DFT results

monoclinic zirconium oxide (P2₁/c, monoclinic), Re at the Zr position (ReZr), total magnetic moment 1 μB for q = -4 and 0 μB for q = -5 by DD-r2SCAN (remark: one charge is never the lowest (negative U); the host also self-traps holes; such values missed their lab check) → vertical photoluminescence energy for hole capture at charge -5 4.51 eV
chlorinated (1̄11)-oriented slab of monoclinic HfO₂ with 9.2 × 10¹⁴ chlorine atoms per cm², reaction Hf(acac)3* + Cl* → Hf vacancy + HfCl(acac)3(g) at a top Hf atom (originally bonded to 4 O and 3 Cl), periodic surface cell, 1.31 nm² in area by RPBE//r2SCAN+rVV10 (remark: not checked against measurements; a state may be metastable; crowded by its periodic images; includes the strain of a crowded layer; may include a rearrangement of the surface) → etch product desorption energy -0.53 eV
amorphous SiO₂ surface with an OH density of 4.1 nm⁻², hexafluoroacetylacetone (enol) adsorbed, 1.45 nm² of surface per supercell by transition-state theory on r2SCAN+rVV10 (remark: not checked against measurements; one patch of a glass that a learned potential made; the slab has a lower form) → Arrhenius parameter Ea of molecular desorption at 250 °C 0.80 eV, log10 of the pre-exponential for desorption of the adsorbed molecule without reaction, in s⁻¹, at 250 °C 18.2, log10 of the first-order rate constant for molecular desorption in s⁻¹ at 150 °C 8.7, log10 of the first-order rate constant for molecular desorption in s⁻¹ at 250 °C 10.5, log10 of the first-order rate constant for molecular desorption in s⁻¹ at 350 °C 11.8, log10 of the first-order rate constant for molecular desorption in s⁻¹ at 450 °C 12.6
amorphous In-Ga-Zn-O (In:Ga:Zn = 1:3:6), Zn atom (neighbours O at 1.94, 1.98 and 2.05 Å; nearest metal Ga at 2.55 Å; 1.72 Å from the defect) at an O vacancy (charge +1; the missing O was bonded to 1 Ga and 2 Zn; nearest metals Ga at 1.6 Å, Zn at 1.7 Å, Zn at 2.6 Å, Ga at 3.0 Å and Zn at 3.7 Å) by HSE06 on r2SCAN geometries (remark: a learned potential made the glass; this form is never the stable one in HSE06) → integrated s spin density within the atom's PAW sphere 0.074 electrons, p spin population ρp inside the atom's PAW sphere 0.074 electrons, d-orbital spin population in the atom's PAW sphere 0.009 electrons
freestanding (001)-oriented film of θ-phase Al₂O₃ (C2/m, 4 cation layers thick), indices based on a 11.8 × 2.9 × 5.6 Å unit cell, bare surfaces by PBEsol on r2SCAN+rVV10 geometries (remark: not checked against measurements) → energy of the crystal that it was cut from relative to the bulk α (corundum, R-3c) phase 94.7 meV per cation
gas-phase reaction SiH3Me + NH3 → SiH2Me(NH2) + H2 by transition-state theory on CCSD(T)//PBE0-D3(BJ) (remark: not checked against measurements; the barrier from the reactants' complex may be much higher) → log10(k′/s⁻¹), with k′ the pseudo-first-order rate constant at 100 Pa co-reactant and 200 °C -16.6, log10(k′/s⁻¹), with k′ the pseudo-first-order rate constant at 100 Pa co-reactant and 300 °C -13.1, log10(k′/s⁻¹), with k′ the pseudo-first-order rate constant at 100 Pa co-reactant and 400 °C -10.6
copper dialuminide (CuAl₂) (I4/mcm, tetragonal), free-standing (110) nanofilm (thickness 1.84 nm), [11̄1̄] transport at 300 K, 17-atomic-layer slab with two Al-terminated surfaces, each cleaved 1.35 Å above the underlying Al layer by PBEsol on rescaled r2SCAN geometries (remark: not checked against measurements) → conductance per unit width in the ballistic limit (Fermi energy shifted by -0.2 eV) 20.6 G₀/nm, conductance per unit width in the ballistic limit (Fermi energy shifted by -0.1 eV) 20.0 G₀/nm, conductance per unit width in the ballistic limit (Fermi energy shifted by +0.1 eV) 19.0 G₀/nm, conductance per unit width in the ballistic limit (Fermi energy shifted by +0.2 eV) 17.9 G₀/nm
isolated neutral B–Rh atom pair, lowest unrestricted SCF solution located by scalar-relativistic PBE0 (remark: unlike r2SCAN's) → Nα − Nβ at R = 0.2 Å 0.00
bare Pt(111), tricarbonyl(trimethylenemethane)ruthenium adsorbed on a full inhibitor layer of (dimethylamino)trimethylsilane (bound by SiMe3(NMe2) → SiC5H14N* + ½ H2; 1.8 per nm²), less one molecule per cell,, 1.67 nm² cell, gas at 10 Pa by transition-state theory on optB88-vdW//r2SCAN+rVV10 (remark: not checked against measurements; with estimated vibrations) → log10 θ_mol,eq (fractional, non-reactive) at 250 °C 0.0
supported Nb_4 cluster on a single layer of MoS₂, best structure from the search, no reaction with the substrate by rev-vdW-DF2 (remark: the same calculation in r2SCAN+rVV10 missed its lab check; rests on an intact structure that is metastable against reacting with the surface) → binding energy per atom relative to isolated adatoms (positive = bound) 2.02 eV, energy cost of splitting off one atom as an isolated adatom 2.69 eV, excess energy per atom relative to the bulk metal 2.38 eV, reaction energy for dissociation into adsorbed fragments of 2 and 2 atoms 3.08 eV
t-ZrO₂ (space group P42/nmc) with 6.25% Ge placed in adjacent cation planes in turn, the planes perpendicular to c of the polar phase, no external stress, supercell composition Zr₃₀Ge₂O₆₄ by PBEsol (remark: the same calculation in r2SCAN+rVV10 missed its lab check) → mean static dielectric constant at fixed strain 40.1, ε_min^S (static, smallest principal value) 21.3, intermediate principal value of the clamped static dielectric tensor 48.0, ε_max^S (static, largest principal value) 51.0
ScIr₃B₄ (P6₃/m, hexagonal), r2SCAN-optimized geometry by r2SCAN with spin–orbit coupling → ρ₀λ product along a (constant mean free path approximation) 81.6 ×10⁻¹⁶ Ω m², c-axis ρ₀λ figure of merit in the constant-mean-free-path approximation 51.9 ×10⁻¹⁶ Ω m², ρ·λ (constant-MFP model, with ρ taken as 3/Tr σ) 68.5 ×10⁻¹⁶ Ω m²
amorphous In-Ga oxide (In:Ga = 1:5), In atom (neighbours O at 2.08, 2.10, 2.15, 2.23 and 2.25 Å; nearest metal Ga at 3.08 Å; 3.14 Å from the defect) at interstitial H (charge 0; as H on metal; nearest metals Ga at 2.2 Å, Ga at 2.9 Å, In at 3.1 Å, Ga at 3.3 Å and Ga at 3.3 Å) by HSE06 on r2SCAN geometries (remark: a learned potential made the glass; the structure isn't a minimum in HSE06; this form is never the stable one in HSE06) → integrated s spin density within the atom's PAW sphere -0.001 electrons, p spin population ρp inside the atom's PAW sphere -0.001 electrons, d-orbital spin population in the atom's PAW sphere 0.000 electrons
N on Si's site in free-standing monolayer MoSi2N4 by HSE06 (remark: the carrier is lower when delocalised; such values missed their lab check) → ε(+1/0) − Ev -0.32 eV, Ec − ε(+1/0) 2.60 eV, defect level ε(+1/0) with respect to the vacuum level -6.11 eV
HfZrO4 (P21), C on Hf's site, an ordered alloy by r2SCAN → shortest C–O bond length, q = +4 1.27 Å, displacement of C from the lattice site in charge state +4 1.31 Å, shortest C–O bond length, q = +3 1.27 Å, displacement of C from the lattice site in charge state +3 1.28 Å, shortest C–O bond length, q = +1 1.27 Å, displacement of C from the lattice site in charge state +1 1.28 Å
substitutional aluminum (Al_In) with additional hydrogen near the a-HfO₂/a-In₃GaZn₂O₈ heterointerface, 1.5 Å from interface 1 on the amorphous In₃GaZn₂O₈ side by HISS (remark: one site in one model; the passivant doesn't stay bonded at the defect; its depth differs with its charge; not checked against measurements) → ΔE_pass relative to H₂ molecules, EF at mid-gap of a-In₃GaZn₂O₈ (negative = exothermic) -2.17 eV
gas-phase reaction CoCp(CO) + SiH3NHSiH3 → CoH(N(SiH3)2)Cp(CO), second reactant: a molecular model of an imide bridge; surface modeled: silicon nitride by ωB97X-D3(BJ) → entropy change of the reaction at 298 K and 1 bar -204.2 J/(mol K), ΔZPE_rxn 3.8 kJ/mol
titanium trialuminide (TiAl₃) (I4/mmm, tetragonal), C hopping between interstitial positions, highest TS for 2D diffusion in the (001) plane, C coordination: 4 Al + 2 Ti by r2SCAN (remark: rough, from a coarse k-mesh) → relaxation volume 6.8 Å3
gas-phase reaction WCl5 + Si(OCH3)(OSiH3)3 → W(OSi(OSiH3)3)Cl4 + CH3Cl, second reactant: a molecular model of a methoxy group; surface modeled: silica by r2SCAN-D4//ωB97X-D3(BJ) (remark: not checked against measurements; strong spin-orbit coupling is left out) → transition-state enthalpy at 298 K (relative to the separated reactants, doublet path, step 1 of 2) 29.6 kJ/mol
tungstenite (tungsten(IV) sulfide) (P6₃/mmc, hexagonal), Br at the S position (BrS) by HSE06 (remark: this method missed its lab check on levels) → 0–0 transition energy for hole capture starting from charge state 0 1.09 eV, reorganisation energy λ for hole capture by a centre of charge 0 0.28 eV, average vibrational quantum for hole capture by a center of charge 0 21 meV, lower limit on the Huang–Rhys factor for hole capture by a center of charge 0 13.2, classical nonradiative hole-trapping barrier (defect charge 0 before capture) 0.59 eV, luminescence band maximum for radiative capture of a hole by the defect with charge 0 0.81 eV
P42/nmc tetragonal HfO₂, Yb on 12.5% of cation sites, compensating O vacancies on 3.12% of O sites, stress-free, Hf₂₈Yb₄O₆₂ SQS supercell, one configuration by r2SCAN+rVV10 (remark: not checked against measurements; the tetragonal cell is distorted, and is tetragonal only on average; the atoms moved further after the cell was relaxed, which leaves some stress; nearer to cubic than to tetragonal; 4f levels left out) → computed VBM–CBM gap (counting any defect levels) 4.72 eV
gas-phase reaction Hf(NMe2)3(Me-amd) → Hf(NMe2)2(Me-amd) + NMe2, Me-amd: N,N'-dimethylacetamidinato by a collision-limit estimate on ωB97M-V//PBE0-D3(BJ) (remark: not checked against measurements) → maximum possible log10 k∞ at 200 °C, k∞ in s⁻¹ -22.8, maximum possible log10 k∞ at 300 °C, k∞ in s⁻¹ -15.3, maximum possible log10 k∞ at 400 °C, k∞ in s⁻¹ -10.0
Rh₂Si (Pnma, orthorhombic), silicon atoms randomly occupying rhodium lattice sites, c = 6.2/100 per lattice site, or 9% relative to Rh sites only, static ions, directional average by r2SCAN + Kubo-Greenwood on PBEsol geometries (remark: not checked against measurements; the perfect host distorts too) → residual resistivity ρ0 166 μΩ cm, residual electrical resistivity normalized by defect concentration 27 μΩ cm per % of sites
aqueous binding of C₆H₄O₂²⁻ to [Fe(H₂O)₆]²⁺ yielding [Fe(C₆H₄O₂)(H₂O)₄] + 2 H₂O, ligand, in any protonation state: catecholate by ωB97M-V/SMD//B3LYP-D4 with no outer waters (remark: this method missed its lab check; the method's mean absolute error on like measurements is 8.1 log units) → log stability constant (log₁₀ K) at 25 °C 24.1, ΔrG° at 25 °C -137.3 kJ/mol
O₂ as a molecular interstitial in an amorphous oxide with cation composition In:Ga = 1:1, charge -2, as a peroxide ion, with O bonded to Ga at 2.04 Å, In at 2.13 Å, and O bonded to Ga at 1.96 Å, In at 2.24 Å by r2SCAN (remark: a learned potential made the glass) → O–O bond length 1.462 Å, largest harmonic vibrational wavenumber with only the defect atoms free to move 917 1/cm, mean QTAIM charge of those O atoms -0.70 e
electron-impact ion-pair formation from gas-phase SiCl₃(NH₃) giving SiCl₂(NH₃)⁺ and Cl⁻ by ωB97M-V//ωB97X-D3(BJ) (remark: not checked against measurements) → Eth (thermochemical, 0 K) 6.48 eV
the aqueous cleavage of the Si-O bond of Si(OH)3-OAl(OH)3⁻ (a cluster model of a silicate of Al) by HF2⁻, 3 further explicit waters, etchant at 1 mol/L, associative path by r2SCAN-D4/SMD//B3LYP-D4 (remark: this method missed its lab check; continuum solvation is poor at so high a charge; the metal has fewer neighbors than in many solids, so may react far more easily than its film; the metal may hold too few waters; forms with a further bridge, which can be much lower, were left out) → Gibbs free energy barrier at 25 °C (largest rise from the reactants or any preceding minimum) 58.7 kJ/mol, log₁₀(k_TST/s⁻¹) per bond (25 °C, [etchant] = 1 M) 2.5
elemental silicon-I, Zn on a lattice site complexed with Zn on a lattice site (ZnSi–ZnSi), charge 0, spin 1, about D3d symmetry, nucleus: Si with 4 Si at 2.35 to 2.36 Å, 3.8 Å from the atom with the most spin, mean of 12 alike by HSE06 (remark: the ground state is unsure; probably depends on the cell's size) → integrated spin magnetization in the atom's Voronoi volume 0.018 electrons, PAW-sphere s spin population of the atom 0.001 electrons, p contribution to the site's PAW-sphere spin magnetisation 0.009 electrons, d-orbital spin population in the atom's PAW sphere 0.001 electrons
gas-phase reaction MgBr2 + H2O → MgBr(OH) + HBr by ωB97M-V//PBE0-D3(BJ) (remark: not checked against measurements) → reaction enthalpy at 298 K 80.1 kJ/mol, ΔG (298 K, 1 bar) 75 kJ/mol, ΔG (500 K, 1 bar) 71 kJ/mol, ΔG (700 K, 1 bar) 67 kJ/mol
near-interface oxygen vacancy in a-SiO₂/a-InGaZnO₄, structural model 2, 6.4 Å from interface 2 in a-InGaZnO₄, coordinated by 2 Ga, 1 In and 1 Zn by r2SCAN (remark: one site in one model; shallow levels aren't counted; includes a wider rearrangement of the stack; a lower structure may be missing) → charge state stable throughout the band gap of amorphous InGaZnO₄ 2 e
the gas-phase dissociative electron attachment e⁻ + AlCl2(NCO) → AlCl2⁻ + NCO by B2GP-PLYP-D3(BJ)//ωB97X-D3(BJ) (remark: not checked against measurements) → Eth (thermochemical, 0 K) 3.02 eV
hydrolytic cleavage of the silicon–oxygen bond of the SiO₂ model compound Si(OH)₂F-OSiH₃ facilitated by aqueous HF, explicit solvation by 3 further H2O, 1 mol dm⁻³ etchant, by an associative mechanism by PBE0-D3(BJ)/SMD//B3LYP-D4 (remark: this method missed its lab check; the change with temperature is unreliable) → log₁₀(k_TST/s⁻¹) per bond (80 °C, [etchant] = 1 M) 1.2